| Formula | Space group | System | Theory | Hill-averaged shear modulus GH [GPa] | Hill Young's modulus EH [GPa] | Largest normal-mode wavenumber at the simulation cell's Brillouin-zone center [cm⁻¹] | Polycrystalline Poisson's ratio ν (Hill average) | Polycrystalline longitudinal sound velocity [km/s] | Isotropic aggregate VS [km/s] |
|---|---|---|---|---|---|---|---|---|---|
| CrHfCN | I-4m2 | 1 + 1 superlattice | SevenNet-l3i5 (machine-learned potential) | 105.0 | 269.4 | 603.1 | 0.282 | 5.879 | 3.237 |